Crystal & Case & Functional & Remark & Result \\
\hline
wurtzite GaN co-doped with Li (16.7% of cation sites) and Ta (16.7% of cation sites) & 0 GPa, Ga32Li8Ta8N48 quasirandom supercell, single configuration & DFT (LDA) & the same calculation in HSE06 missed its lab check & calculated band gap (counting any defect levels) 0.42 eV \\
polar orthorhombic (Pca21) Hf0.25Zr0.75O2 with Ti on 6.25% of the cation sites & zero external stress, single Zr23Hf7Ti2O64 SQS cell, concerted ferroelectric switching via tetragonal geometry & HSE06 on r2SCAN+rVV10 geometries & - & calculated band gap (at the transition state) 4.85 eV \\
polar orthorhombic (Pca21) ZrO2 with Sc on 6.25% of the cation sites and V on 6.25% of the cation sites & stress-free, one quasi-random Zr28Sc2V2O64 cell, uniform polarization reversal through the tetragonal structure & HSE06 on r2SCAN+rVV10 geometries & - & calculated band gap (at the transition state) 3.65 eV \\
non-polar Pbcn phase of HfO2 with 3.12% of the cations replaced by Ca and 3.12% by W & 0 GPa, Hf30CaWO64 quasirandom supercell, single configuration & DFT (r2SCAN) & not checked against measurements & calculated band gap (counting any defect levels) 3.42 eV \\
Pca2₁ Hf0.5Zr0.5O2 with 6.25% Ho on cation sites, compensated by vacancies on 1.56% of O sites & fully relaxed, one Hf15Zr15Ho2O63 SQS, lowest unconstrained polarization switching pathway found for 32 f.u. & HSE06 on r2SCAN+rVV10 geometries & 4f levels left out & calculated band gap (at the transition state) 5.33 eV \\
polar o-ZrO2 co-doped on the cation sublattice with Ge (6.25%) and Sn (6.25%) & mechanically free, single SQS configuration Zr28Ge2Sn2O64, uniform polarization flip, spacer layers turn polar and polar layers turn into spacers & HSE06 on r2SCAN+rVV10 geometries & - & calculated band gap (at the transition state) 5.47 eV \\
zinc blende GaN co-doped with 12.5% Be and 12.5% Ti on the cation sites & 0 GPa, Ga36Be6Ti6N48 quasirandom supercell, single configuration & HSE06 on r2SCAN+rVV10 geometries & this method missed its lab check & calculated band gap (counting any defect levels) 3.28 eV \\
zinc blende AlN with Li on 8.33% of the cation sites and Ti on 16.7% of the cation sites & stress-free, one quasi-random Al36Ti8Li4N48 cell & HSE06 on r2SCAN+rVV10 geometries & this method missed its lab check & calculated band gap (counting any defect levels) 1.18 eV \\
antipolar orthorhombic (Pbca) ZrO2 & clamped to the polar phase's (101) plane at 0% biaxial strain, in its own lowest orientation & DFT (LDA) & not checked against measurements & calculated band gap 3.82 eV \\
calcium and hafnium co-doped AlN, hexagonal BN-like polymorph with planarity enforced, 8.33% and 8.33% of cation sites respectively & Al40Ca4Hf4N48 SQS supercell, one configuration, coherent with wurtzite (0001) at -1% biaxial strain & r2SCAN+rVV10 & the same calculation in HSE06 missed its lab check & calculated band gap (counting any defect levels) 2.28 eV \\
monolayer of In2Se2Te adopting the α-In2Se3 structure, layer sequence Te–In–Se–In–Se from top to bottom & polar form = fourfold metal below, reversed form = fourfold metal above, evaluated at the polar form's lattice & HSE06 on r2SCAN+rVV10 geometries & not checked against measurements & calculated band gap 2.12 eV \\
zinc blende AlN with Li on 8.33% of the cation sites and V on 8.33% of the cation sites & stress-free, one quasi-random Al40Li4V4N48 cell & DFT (r2SCAN) & the same calculation in HSE06 missed its lab check; an electronic state is unsure; a structure has almost no gap, so the k-mesh may be too coarse & calculated band gap (counting any defect levels) 0.07 eV \\
perovskite CaTiO3 with 2 substitutional Bi_Ca and 1 V_Ca in 8 formula units & min-energy config. found, stress = 0, SG Pm & HSE06 on r2SCAN+rVV10 geometries & not checked against measurements & calculated band gap 3.33 eV \\
SnSSe (S-Sn-Se from the bottom) on PtSe2 bilayer in AbC BcA stacking & site letters run upward, cations lowercase and anions uppercase, layers constrained to equal in-plane lattice constants & HSE06 on r2SCAN+rVV10 geometries & not checked against measurements & calculated band gap 1.00 eV \\
Pca2₁ Hf0.5Zr0.5O2 with 6.25% Ca on cation sites, compensated by vacancies on 3.12% of O sites & (111) layer under equibiaxial strain of 0%, one Hf15Zr15Ca2O62 special quasi-random cell, domain-wall-free polarization reversal through the tetragonal phase & HSE06 on r2SCAN+rVV10 geometries & the tetragonal structure is distorted & calculated band gap (at the transition state) 5.28 eV \\
wurtzite ZnO:Be with 1 Be on the Zn sublattice, 16 formula units per cell & at zero stress, in Pm & HSE06 on r2SCAN+rVV10 geometries & not checked against measurements; the wurtzite cell's phonons weren't tested & calculated band gap 2.74 eV \\
monoclinic (P21/c) Hf0.5Zr0.5O2 with C on 3.12% of the anion sites and compensating vacancies on 3.12% of the O sites & stress-free, one quasi-random Hf16Zr16C2O60 cell & r2SCAN+rVV10 & not checked against measurements & calculated band gap (counting any defect levels) 2.87 eV \\
Pca2₁ Hf0.5Zr0.5O2 with 6.25% Tb on cation sites, compensated by vacancies on 1.56% of O sites & 0 GPa, Hf15Zr15Tb2O63 quasirandom supercell, single configuration & hybrid DFT (HSE06) & not checked against measurements; 4f levels left out & calculated band gap (counting any defect levels) 4.95 eV \\
La/P co-substituted HfO2 (monoclinic, P21/c) with cation fractions of 6.25% and 6.25%, respectively & 0 GPa, Hf28La2P2O64 quasirandom supercell, single configuration & HSE06 on r2SCAN+rVV10 geometries & not checked against measurements & calculated band gap (counting any defect levels) 5.34 eV \\
Pca2₁ ZrO2 with 12.5% Sc on cation sites, compensated by vacancies on 3.12% of O sites & epitaxial constraint: polar phase (001), biaxial strain 0%, orientation of lowest energy for this phase, 1 SQS, Zr28Sc4O62 & HSE06 on r2SCAN+rVV10 geometries & not checked against measurements & calculated band gap (counting any defect levels) 5.18 eV \\
perovskite-type SrTiO3 in which barium replaces 4 of the strontium atoms in 8 formula units & one quasi-random cell, (110) film at 0% biaxial strain, space group Cc & DD-PBE0 on r2SCAN+rVV10 geometries & not checked against measurements; for one orientation of the dopants & calculated band gap 3.59 eV \\
polar o-HfO2 co-doped on the cation sublattice with La (3.12%) and P (3.12%) & fully relaxed, one Hf30LaPO64 SQS, lowest unconstrained polarization switching pathway found for 32 f.u. & HSE06 on r2SCAN+rVV10 geometries & - & calculated band gap (at the transition state) 5.51 eV \\
polar orthorhombic (Pca21) ZrO2 with In on 6.25% of the cation sites and compensating vacancies on 1.56% of the O sites & clamped to the polar phase's (111) plane at 0% biaxial strain, in its own lowest orientation, one quasi-random Zr30In2O63 cell & r2SCAN+rVV10 & not checked against measurements & calculated band gap (counting any defect levels) 3.84 eV \\
wurtzite AlN co-doped with Mg (8.33% of cation sites) and Si (8.33% of cation sites) & (0001) film, equibiaxial strain -1%, one SQS realization (Al40Mg4Si4N48), lowest unconstrained path found for polarization switching in 48 f.u. & HSE06 on r2SCAN+rVV10 geometries & - & calculated band gap (at the transition state) 4.68 eV \\
monoclinic (P21/c) Hf0.5Zr0.5O2 with Ta on 12.5% of cation sites and N on 6.25% of anion sites & 0 GPa, Hf14Zr14Ta4O60N4 quasirandom supercell, single configuration & hybrid DFT (HSE06) & not checked against measurements & calculated band gap (counting any defect levels) 4.60 eV \\
bilayer of GaSe-type Ga2SSe (Se-Ga-Ga-S from the bottom) on HfS2 in AbC BaaB stacking & site letters run upward, cations lowercase and anions uppercase, layers constrained to equal in-plane lattice constants & DFT (LDA) & not checked against measurements & calculated band gap 0.59 eV \\
layered hexagonal (held flat) ZnO with Co on 8.33% of the cation sites & stress-free, one quasi-random Zn44Co4O48 cell & HSE06 on r2SCAN+rVV10 geometries & this method missed its lab check; a structure has almost no gap, so the k-mesh may be too coarse & calculated band gap (counting any defect levels) 2.16 eV \\
rock salt GaN with Be on 8.33% of the cation sites and Ge on 8.33% of the cation sites & stress-free, one quasi-random Ga40Be4Ge4N48 cell & DFT (PBEsol) & the same calculation in HSE06 missed its lab check & calculated band gap (counting any defect levels) 0.81 eV \\
rocksalt-structured GaN with 12.5% of its cation sites taken by Mg and 12.5% by Sn & 0 GPa, Ga36Mg6Sn6N48 quasirandom supercell, single configuration & HSE06 on r2SCAN+rVV10 geometries & this method missed its lab check & calculated band gap (counting any defect levels) 2.11 eV \\
a bilayer of GaSe-type Ga2SSe (S-Ga-Ga-Se from the bottom) in AbbA BccB stacking & sites lettered from the bottom, anions in capitals & rev-vdW-DF2 & not checked against measurements & calculated band gap 1.59 eV \\
a bilayer of H-WSTe (S-W-Te from the bottom) on H-WSTe (Te-W-S from the bottom) in AbA CbC stacking & sites lettered from the bottom, anions in capitals & HSE06 on r2SCAN+rVV10 geometries & not checked against measurements & calculated band gap 0.94 eV \\
magnesium and zirconium co-doped GaN, hexagonal BN-like polymorph with planarity enforced, 8.33% and 8.33% of cation sites respectively & Ga40Mg4Zr4N48 SQS supercell, one configuration, coherent with wurtzite (0001) at -2% biaxial strain & r2SCAN+rVV10 & the same calculation in HSE06 missed its lab check & calculated band gap (counting any defect levels) 2.22 eV \\